Simulation summary

AgSe (F-43m) by r2SCAN+D3(BJ) -> mean density of states in a window of roughly ±0.2 eV centred on EF 0.866 states/eV per atom, mean magnitude of the group velocity on the Fermi surface 5.188 10⁵ m/s
RuNi (R-3m, #166), (11-20)-oriented surface, thickness t = 7.8 Å by DFT (PBEsol) -> mean density of states in a window of roughly ±0.2 eV centred on EF 1.807 states/eV per atom
LaIrGe3 (I4mm, #107), (100)-oriented surface, thickness t = 11.2 Å by rev-vdW-DF2 -> mean density of states in a window of roughly ±0.2 eV centred on EF 0.362 states/eV per atom
HfVSi (P4/nmm, #129), (100)-oriented surface, thickness t = 7.2 Å by r2SCAN meta-GGA -> mean density of states in a window of roughly ±0.2 eV centred on EF 0.807 states/eV per atom
LaFeSi (P4/nmm, #129), (100)-oriented surface, thickness t = 8.1 Å by vdW-DF-C09 -> mean density of states in a window of roughly ±0.2 eV centred on EF 1.265 states/eV per atom
Li2AgAl (F-43m) by DFT (PBE) -> mean density of states in a window of roughly ±0.2 eV centred on EF 0.319 states/eV per atom, mean magnitude of the group velocity on the Fermi surface 10.06 10⁵ m/s
Ti2Ag, (001) slab, approximately 12 Å thick, with Zr on the outermost Ti sites by DFT (PBE) -> mean density of states in a window of roughly ±0.2 eV centred on EF 1.072 states/eV per atom
HfTaC2 (R-3m, #166), (10-10)-oriented surface, thickness t = 3.7 Å by DFT (PBE) -> mean density of states in a window of roughly ±0.2 eV centred on EF 0.338 states/eV per atom
scandium monoselenide (ScSe), (110) slab, thickness: approx. 12 Å by DFT (PBE) -> mean density of states in a window of roughly ±0.2 eV centred on EF 0.584 states/eV per atom
PdNiGeSi (Pmn21), (010) surface, 11.1 Å film by DFT (PBE) -> mean density of states in a window of roughly ±0.2 eV centred on EF 0.454 states/eV per atom
MoSiO4 (Cmmm, #65), (100)-oriented surface, thickness t = 6.3 Å by DFT (PBE) (remark: doubtful) -> mean density of states in a window of roughly ±0.2 eV centred on EF 0.164 states/eV per atom
rock-salt zirconium nitride (Fm-3m, #225) by DFT (PBE) -> mean density of states in a window of roughly ±0.2 eV centred on EF 0.322 states/eV per atom, mean magnitude of the group velocity on the Fermi surface 10.45 10⁵ m/s